wurtzite GaN [P63mc], B on Ga's site next to Cd on Ga's site, charge -1, C1 symmetry, local vibrational mode: the 6th highest of 7, in a phonon gap by r2SCAN meta-GGA (remark: its lab check passed, but had no case like this) -> isotope shift of the harmonic wavenumber (¹⁰B in place of ¹¹B at the defect's B) 4.8 cm-1